First-principles data

Task: estimate the r2SCAN result for Zr3Pd3Sb4 (I-43d).
Answer: one-dimensional rms displacement of Zr atoms at 298 K 0.084 Å, one-dimensional rms displacement of Pd atoms at 298 K 0.082 Å and one-dimensional rms displacement of Sb atoms at 298 K 0.079 Å

Task: estimate the r2SCAN+rVV10 result for TaS2 (R-3m).
Answer: one-dimensional rms displacement of Ta atoms at 298 K 0.077 Å and one-dimensional rms displacement of S atoms at 298 K 0.077 Å

Q: What does r2SCAN give for Pt2In2O7 (Fd-3m)?
A: The one-dimensional rms displacement of Pt atoms at 298 K is 0.044 Å, the one-dimensional rms displacement of In atoms at 298 K is 0.065 Å and the one-dimensional rms displacement of O atoms at 298 K is 0.067 Å.

Q: What does r2SCAN give for Ta7Co6 (R-3m)?
A: The one-dimensional rms displacement of Ta atoms at 298 K is 0.062 Å and the one-dimensional rms displacement of Co atoms at 298 K is 0.065 Å.

Q: What does r2SCAN give for MgCuAs (P4/nmm)?
A: The one-dimensional rms displacement of Mg atoms at 298 K is 0.110 Å, the one-dimensional rms displacement of Cu atoms at 298 K is 0.127 Å and the one-dimensional rms displacement of As atoms at 298 K is 0.091 Å.

Task: estimate the r2SCAN result for cubic GeV4S8.
Answer: one-dimensional rms displacement of Ge atoms at 298 K 0.074 Å, one-dimensional rms displacement of V atoms at 298 K 0.080 Å and one-dimensional rms displacement of S atoms at 298 K 0.081 Å

Task: estimate the r2SCAN result for Cu2GaBSe4 (I-4).
Answer: one-dimensional rms displacement of Cu atoms at 298 K 0.116 Å, one-dimensional rms displacement of Ga atoms at 298 K 0.090 Å, one-dimensional rms displacement of B atoms at 298 K 0.087 Å and one-dimensional rms displacement of Se atoms at 298 K 0.084 Å

Q: What does r2SCAN give for LiBa2ReN4 (P21/m)?
A: The one-dimensional rms displacement of Li atoms at 298 K is 0.118 Å, the one-dimensional rms displacement of Ba atoms at 298 K is 0.093 Å, the one-dimensional rms displacement of Re atoms at 298 K is 0.072 Å and the one-dimensional rms displacement of N atoms at 298 K is 0.101 Å.

Q: What does r2SCAN give for brizziite (NaSbO3)?
A: The one-dimensional rms displacement of Na atoms at 298 K is 0.108 Å, the one-dimensional rms displacement of Sb atoms at 298 K is 0.069 Å and the one-dimensional rms displacement of O atoms at 298 K is 0.087 Å.

Q: What does r2SCAN give for Pt2AuS4 (P2/m)?
A: The one-dimensional rms displacement of Pt atoms at 298 K is 0.071 Å, the one-dimensional rms displacement of Au atoms at 298 K is 0.141 Å and the one-dimensional rms displacement of S atoms at 298 K is 0.082 Å.

Q: What does r2SCAN+rVV10 give for Lu2CCl2 (R-3m)?
A: The one-dimensional rms displacement of Lu atoms at 298 K is 0.070 Å, the one-dimensional rms displacement of C atoms at 298 K is 0.076 Å and the one-dimensional rms displacement of Cl atoms at 298 K is 0.089 Å.

Q: What does r2SCAN+U give for Ca4FeO5 (C2/m)?
A: The one-dimensional rms displacement of Ca atoms at 298 K is 0.070 Å, the one-dimensional rms displacement of Fe atoms at 298 K is 0.085 Å and the one-dimensional rms displacement of O atoms at 298 K is 0.081 Å.

Q: What does r2SCAN give for Zr11Os4 (Fm-3m)?
A: The one-dimensional rms displacement of Zr atoms at 298 K is 0.086 Å and the one-dimensional rms displacement of Os atoms at 298 K is 0.073 Å.

Task: estimate the r2SCAN result for Sr2SnN2 (Cmce).
Answer: one-dimensional rms displacement of Sr atoms at 298 K 0.088 Å, one-dimensional rms displacement of Sn atoms at 298 K 0.081 Å and one-dimensional rms displacement of N atoms at 298 K 0.092 Å

Q: What does r2SCAN give for Li2WO4 (R-3)?
A: The one-dimensional rms displacement of Li atoms at 298 K is 0.124 Å, the one-dimensional rms displacement of W atoms at 298 K is 0.095 Å and the one-dimensional rms displacement of O atoms at 298 K is 0.120 Å.

Task: estimate the r2SCAN result for PbF2 (Fm-3m).
Answer: one-dimensional rms displacement of Pb atoms at 298 K 0.104 Å and one-dimensional rms displacement of F atoms at 298 K 0.135 Å